## amorphous SiO$_2$ film surface with an areal OH density of 4.1/nm², reaction AlH3(NMe3) → AlH3* + NMe3 (AlH3(NMe3) = trihydrido(trimethylamine)aluminium) at a full inhibitor layer of (dimethylamino)trimethylsilane (bound by SiMe3(NMe2) + H* → SiC3H9* + C2H7N; 2.8 per nm²), less one molecule per cell,, 1.45 nm² cell
ωB97M-V//r²SCAN+rVV10 results
remark: not checked against measurements; one patch of a glass that a learned potential made; the slab has a lower form
ΔE$_{rxn}$ (separated reactants → separated products): 0.51 eV

## Si(100)-(2×1):Cl with one Cl per dimer atom, reaction MoOCl4 → MoOCl4 (which only trades Cl with the surface, and is left with no bond to it), 1.18 nm² cell
optB88-vdW//r²SCAN+rVV10 results
remark: not checked against measurements; a product has no bond to the surface, and might desorb
energy of the adsorbed products relative to the separated reactants: -0.40 eV

## (001)-oriented monoclinic HfO$_2$ with an aminated surface of 3.8 NH$_2$ bridges and 3.8 OH bridges per nm², reaction O-H* + HfCl4 → O-HfCl3* + HCl at a full inhibitor layer of butanethiol (bound by BuSH + NH2* → C4H9S* + NH3; 3.8 per nm²), less one molecule per cell,, 1.06 nm² cell
optB88-vdW//r²SCAN+rVV10 results
remark: not checked against measurements; the slab has a lower form
ΔE$_{rxn}$ (separated reactants → separated products): -0.32 eV

## bare cubic TaN(100), distorted, reaction Ru(EtCp)(dmpd) → C14H19Ru* + H* (by C-H scission, on the surface's metal atoms; Ru(EtCp)(dmpd) = (2,4-dimethylpentadienyl)(ethylcyclopentadienyl)ruthenium), 1.54 nm² cell
rev-vdW-DF2//r²SCAN+rVV10 results
remark: not checked against measurements; its electronic state is in doubt; other bonds change too; the ideal slab's distortion is peculiar to this cell
energy of the adsorbed products relative to the separated reactants: -2.14 eV

## clean tungsten (110) surface, reaction Mo(CO)6 → Mo(CO)5* + CO* at a full inhibitor layer of (dimethylamino)dimethyl(octyl)silane (bound by SiMe2(nOct)(NMe2) → SiC11H26N* + CH3*; 1.3 per nm²), less one molecule per cell,, 1.48 nm² cell
optB88-vdW//r²SCAN+rVV10 results
remark: not checked against measurements
energy of the adsorbed products relative to the separated reactants: -4.54 eV

## clean ruthenium (10$\bar{1}$0) surface, reaction [C6H5N]H* + MoO2Cl2 → [C6H5N]MoOCl2(OH)* at a full inhibitor layer of aniline (bound by aniline → C6H6N* + ½ H2; 3.3 per nm²), 0.92 nm² cell
optB88-vdW//r²SCAN+rVV10 results
remark: not checked against measurements; its electronic state is in doubt; r2SCAN+rVV10's magnetism here may be an artefact
energy of the adsorbed products relative to the separated reactants: -0.95 eV

## wurtzite-phase ZnO(0001) hydroxylated to a coverage of 5.6 bridge-bonded OH per nm², reaction [C6H6N]* + MoO2Cl2 → Cl* + [C6H6N]MoO2Cl at a full inhibitor layer of aniline (bound by aniline + OH* → C6H6N* + H2O; 4.9 per nm²), 1.44 nm² cell
HSE06-D3(BJ)//r²SCAN+rVV10 results
remark: not checked against measurements; other bonds change too; the polar slab has an unscreened field
ΔE$_{rxn}$ (separated reactants → separated products): -0.67 eV

## hydroxylated m-ZrO$_2$($\bar{1}$11) with 4.5 bridging OH/nm², reaction [C4H9S]* + Zr(NMe2)4 → NMe2* + [C4H9S]Zr(NMe2)3 (Zr(NMe2)4 = tetrakis(dimethylamido)zirconium) at a full inhibitor layer of butanethiol (bound by BuSH + OH* → C4H9S* + H2O; 3.0 per nm²), 1.33 nm² cell
HSE06-D3(BJ)//r²SCAN+rVV10 results
remark: not checked against measurements
ΔE$_{rxn}$ (separated reactants → separated products): 0.88 eV

## amorphous Si$_2$N$_2$O functionalized with NH$_2$ at 1.7/nm², OH at 3.4/nm² and NH at 3.4/nm², reaction N-H* + Ru(PhEt)(Et-chd) → N-Ru(Et-chd)(PhEt·H)* (Ru(PhEt)(Et-chd) = (1-ethyl-1,4-cyclohexadiene)(ethylbenzene)ruthenium), 1.18 nm² cell
optB88-vdW//r²SCAN+rVV10 results
remark: not checked against measurements; its edge-sharing tetrahedra may be unusually reactive; one patch of a glass that a learned potential made; the slab has a lower form
energy of the adsorbed products relative to the separated reactants: 0.05 eV

## amorphous MoO$_3$ slab with a surface OH density of 4.1 per nm², modeling the native oxide on molybdenum, reaction O-[C4H12NSi]* + HfCl4 → O-HfCl3* + [C4H12NSi]Cl at a full inhibitor layer of bis(dimethylamino)dimethylsilane (bound by SiMe2(NMe2)2 + H* → SiC4H12N* + C2H7N; 2.0 per nm²), 1.46 nm² cell
rev-vdW-DF2//r²SCAN+rVV10 results
remark: not checked against measurements; one patch of a glass that a learned potential made
energy of the adsorbed products relative to the separated reactants: -0.45 eV
ΔE$_{rxn}$ (separated reactants → separated products): 0.38 eV

## bare TiN(100), reaction [C2H5S]* + Ru(tmm)(CO)3 → [C2H5S]Ru(tmm)(CO)2* + CO (Ru(tmm)(CO)3 = tricarbonyl(trimethylenemethane)ruthenium) at a full inhibitor layer of diethyl sulfide (bound by Et2S → C2H5S* + C2H5*; 2.2 per nm²), 1.78 nm² cell
rev-vdW-DF2//r²SCAN+rVV10 results
remark: not checked against measurements; other bonds change too
energy of the adsorbed products relative to the separated reactants: -0.02 eV

## 4H-SiC(0001), with one H on each top Si atom, reaction Si-H* + MoF6 → Si-MoF5* + HF, 0.98 nm² cell
rev-vdW-DF2//r²SCAN+rVV10 results
remark: not checked against measurements; on the hexagonally stacked one of this polytype's two terraces
energy of the adsorbed products relative to the separated reactants: 1.53 eV
ΔE$_{rxn}$ (separated reactants → separated products): 1.72 eV
E$_{des}$ of the gaseous product: 0.18 eV